Computed values

According to r2SCAN+rVV10, an inhibitor layer of pyridine (bound by pyridine → C5H4N* + ½ H2) on bare (111) face of copper (1.48 nm² cell, 0.7 molecules per nm²) has a mean C-Cu bond length to the surface of 2.08 Å, a mean N-Cu bond length to the surface of 1.96 Å, a mean qB of the largest adsorbed fragment of each molecule of -0.35 e and a change in the cell's dipole moment from the uninhibited surface (positive if its positive end points outward) of 0.72 e Å.